{"formula": "Zn(acac) adsorbed on Ru(0001)", "case": "acac: acetylacetonate", "xc": "rev-vdW-DF2", "longest Zn-O bond length within the adsorbate [Å]": 2.10, "C-O bond length within the adsorbate [Å]": 1.33}